DFT results

With r²SCAN, we obtain for Zr5Rh6In in Immm an average partial charge on zirconium by Bader partitioning of 1.63 e, an average partial charge on rhodium by Bader partitioning of -1.40 e and an average partial charge on indium by Bader partitioning of 0.25 e.